First-principles data

| compound | space group | system | method | result |
|---|---|---|---|---|
| In6WO12 | R-3 | - | EV93 | calculated electronic band gap 2.58 eV |
| orthorhombic Cr5Te | Cmmm, #65 | pressurized to 8 GPa | DFT-PBEsol | density of states N(E) averaged over approximately E_F ± 0.2 eV 0.808 states/eV per atom |